Computed values

According to TASK, interstitial H near the interface of monoclinic HfO2(001) on amorphous SiO2 (5.6 Å into the monoclinic HfO2 from interface 2, bonded to 1 O at charge +1, bonded to 3 Hf at charge -1) (remark: one site in one model; its depth differs with its charge; the same calculation in HSE06 missed its lab check) has an ε(+1/-1) − E_VBM (monoclinic HfO2) of 3.53 eV.